Simulation summary

Ta2IrPtCu2Al2 (P-4m2) by r2SCAN → electronic DOS in a window of about ±0.2 eV centered on the Fermi energy 0.373 states/eV per atom
Sc2PdCu (P4/mmm), at the lattice parameters of Sc2PdAg by r2SCAN → electronic DOS in a window of about ±0.2 eV centered on the Fermi energy 0.755 states/eV per atom, mean Fermi velocity ⟨vF⟩ 4.909 10⁵ m/s, direction-averaged Drude plasma frequency 5.779 eV, bare in-plane plasma frequency ωp,ab 5.854 eV, ωp ∥ c 5.627 eV, (ρλ)_avg over directions 8.504 10⁻¹⁶ Ω m²
LuHfGe4 (Pm) by PBEsol (remark: doubtful: it relaxed to a cell whose proportions differ from the given one's by over 8%) → electronic DOS in a window of about ±0.2 eV centered on the Fermi energy 0.277 states/eV per atom, arithmetic mean of the Voigt and Reuss shear moduli 72.16 GPa, isotropic Young's modulus in the Voigt–Reuss–Hill (VRH) scheme 174.8 GPa, ν_VRH 0.212, longitudinal sound speed in the polycrystalline material 4.494 km s⁻¹, transverse elastic wave velocity in the polycrystal 2.718 km s⁻¹
Nb2Ru (P-3m1) by HSE06 → electronic DOS in a window of about ±0.2 eV centered on the Fermi energy 0.317 states/eV per atom
LaZnSn2 (P4/nmm), at the lattice parameters of YZnSn2 by optB88-vdW+U → electronic DOS in a window of about ±0.2 eV centered on the Fermi energy 0.402 states/eV per atom
InGeSb (Cm) by LDA → electronic DOS in a window of about ±0.2 eV centered on the Fermi energy 0.526 states/eV per atom, mean Fermi velocity ⟨vF⟩ 10.43 10⁵ m/s
LaAuGe (P-6m2) by optPBE-vdW → electronic DOS in a window of about ±0.2 eV centered on the Fermi energy 0.683 states/eV per atom, mean Fermi velocity ⟨vF⟩ 2.982 10⁵ m/s
Mn2OSe (P3m1), at 1 GPa by r2SCAN → electronic DOS in a window of about ±0.2 eV centered on the Fermi energy 0.105 states/eV per atom, spin polarisation near the Fermi level 48.36 %, largest local magnetic moment (spin contribution) 4.405 Bohr magnetons
V6N (P-31m), at the lattice parameters of Mn6N by PBEsol → electronic DOS in a window of about ±0.2 eV centered on the Fermi energy 1.237 states/eV per atom
Cu2ZnSnSeTe3 (Cm), ε_biax = +1% in the (001) plane by AM05 → electronic DOS in a window of about ±0.2 eV centered on the Fermi energy 0.089 states/eV per atom
FeIrCu2 (P4mm) by LDA (remark: not the ground state) → electronic DOS in a window of about ±0.2 eV centered on the Fermi energy 1.065 states/eV per atom, mean Fermi velocity ⟨vF⟩ 2.838 10⁵ m/s, spin polarisation near the Fermi level -1.06 %, largest local magnetic moment (spin contribution) 2.059 Bohr magnetons
ScV2Ga4 (I4/mmm) by r2SCAN+SOC → electronic DOS in a window of about ±0.2 eV centered on the Fermi energy 0.461 states/eV per atom